Simulation summary

[HSE06 hybrid DFT] (1 1 0)-oriented Ge3Si surface (space group I-42d, No. 122), 15.9 Å film, hydrogen-capped: centre-to-centre vertical distance between the film's highest and lowest atoms other than hydrogen = 13.89 Å, shortest distance between non-H atoms = 2.386 Å
[DFT (PBEsol)] SnAuPd5Cu (space group Amm2, No. 38): electronic density of states near the Fermi level (within about 0.4 eV) = 0.524 states/eV per atom, ΔE_mix vs. P-6m2 Cu6AuSn and P-6m2 Pd6AuSn = -44.65 meV/atom
[MS-B86bl] Zr5P2Se4 (space group C2/m, No. 12), neutral missing zirconium atom (V_Zr) (site 2 of 3), 33-atom cell, from the pure elements (remark: doubtful: it includes the strain energy of another functional's geometry): formation energy E_f = 2.16 eV
[HSE06 hybrid DFT] (11-20)-oriented Au3BaSi surface (space group R3m, No. 160), 13.5 Å film (remark: doubtful: the cells may differ in a second way, such as a distortion that only some of them made, so their differences needn't come from the stated change): electronic density of states near the Fermi level (within about 0.2 eV) = 0.364 states/eV per atom
[r2SCAN meta-GGA] NiYLa2 (space group P4mm, No. 99), platinum substituting for nickel (Pt_Ni), 1 in 8: electronic density of states near the Fermi level (within about 0.4 eV) = 1.171 states/eV per atom
[SG4] TiHfS4 (space group Imma, No. 74): Debye temperature from elastic wave velocities = 310.8 K
[HSE06 hybrid DFT] InAg2Au (space group I4/mmm, No. 139), nickel substituting for silver (Ni_Ag), 1 in 18: electronic density of states near the Fermi level (within about 0.4 eV) = 0.263 states/eV per atom
[HSE06 hybrid DFT] Sc4GeN3 (space group P63/mmc), In substituting for Ge, 1 in 6: electronic density of states near the Fermi level (within about 0.4 eV) = 0.155 states/eV per atom
[DFT (PBEsol)] TlBaO6I (space group P312, No. 149), neutral copper in an interstitial position (Cu_i), 27-atom cell (remark: doubtful: a label or description may not fit the structure that was computed): calculated largest E_g near the Fermi energy = 0.581 eV, calculated E_gap (HOMO-LUMO) = 0.434 eV
[RS-DDH] Hf4CaSr3O12 (space group Pm, No. 6), sulfur substituting for oxygen (S_O) (site 2 of 8), 1 in 24: calculated largest E_g near the Fermi energy = 5.890 eV, calculated E_gap (HOMO-LUMO) = 5.890 eV
[r2SCAN+SOC] NbW (space group P4/nmm): electronic density of states near the Fermi level (within about 0.4 eV) = 0.675 states/eV per atom
[r2SCAN meta-GGA] LaScC (space group Pmmn): electronic density of states near the Fermi level (within about 0.2 eV) = 0.857 states/eV per atom